First-principles data

trigonal AlPO$_{4}$(0001) with a hexagonal C(0001) overlayer by r2SCAN+rVV10 with HSE06 band edges (remark: this method failed a lab check: a barrier's change between two metals on one substrate) -> n-type barrier height 1.19 eV, p-type barrier height 6.65 eV
orthorhombic YFeO$_{3}$(100) with a bcc Li(110) overlayer by r2SCAN+rVV10 with HSE06 band edges (remark: this method failed a lab check: a barrier's change between two metals on one substrate) -> n-type barrier height 0.791 eV, p-type barrier height 2.84 eV
β-TeO$_{3}$(01$\bar{1}$2) with a fcc Ag(111) overlayer, lattice match 4 by r2SCAN+rVV10 with HSE06 band edges (remark: this method failed a lab check: a barrier's change between two metals on one substrate) -> n-type barrier height 0.984 eV, p-type barrier height 2.16 eV
wurtzite-derived Zn$_{2}$PN$_{3}$(100) with a fcc Pd(111) overlayer by r2SCAN+rVV10 with HSE06 band edges (remark: this method failed a lab check: a barrier's change between two metals on one substrate) -> n-type barrier height 2.49 eV, p-type barrier height 1.72 eV
β-Ag$_{2}$MoO$_{4}$(110) with a cubic TiW(110) [bcc (110)] overlayer by r2SCAN+rVV10 with HSE06 band edges (remark: this method failed a lab check: a barrier's change between two metals on one substrate) -> n-type barrier height 1.59 eV, p-type barrier height 1.90 eV
rock-salt KI(100) with a cubic TiN(100) overlayer by r2SCAN+rVV10 with HSE06 band edges (remark: this method failed a lab check: a barrier's change between two metals on one substrate) -> n-type barrier height 1.45 eV, p-type barrier height 3.27 eV
orthorhombic OsP$_{2}$(101) with a bcc Nb(110) overlayer by r2SCAN+rVV10 with HSE06 band edges (remark: this method failed a lab check: a barrier's change between two metals on one substrate) -> n-type barrier height 0.570 eV, p-type barrier height 0.807 eV
In on BP(110) by r2SCAN with HSE06 band edges (remark: this method failed a lab check: a barrier's change between two contacts on one III–V crystal; this method failed a lab check: a barrier's change between two nitrides or other such compounds on Si or Ge) -> n-type barrier height 1.45 eV, p-type barrier height 0.498 eV
interface between Pb(111) and GeO$_{2}$(101) (rutile structure) by r2SCAN+rVV10 with HSE06 band edges -> n-type barrier height 0.552 eV
Cu(111)/monolayer ZrSe$_{2}$ junction by r2SCAN+rVV10 with HSE06 band edges (remark: this method failed a lab check: a barrier's change between two contacts, against spectra) -> n-type barrier height 0.222 eV, p-type barrier height 0.820 eV
R-3m Ti5Al2C3(0001) on P2/c Lu2WO6(101) by r2SCAN+rVV10 with HSE06 band edges (remark: this method failed a lab check: a barrier's change between two metals on one substrate) -> n-type barrier height 0.398 eV, p-type barrier height 4.34 eV
trigonal Nd$_{2}$O$_{2}$S(0001) with a cubic ZrMo$_{2}$(111) overlayer by r2SCAN+rVV10 with HSE06 band edges (remark: this method failed a lab check: a barrier's change between two metals on one substrate; 4f levels left out) -> n-type barrier height 0.982 eV, p-type barrier height 2.91 eV